{"formula": "Y4BiAsO4", "sg": "Cmmm", "xc": "HSE06", "calculated bandgap [eV]": 0.00}
{"formula": "1T-platinum disulfide", "case": "applied [1-100]–[0001] shear of +2.25%", "experiment": "unstrained PtS2 (P-3m1): band gap 0.95 eV", "xc": "HSE06+D3", "calculated bandgap [eV]": 1.37}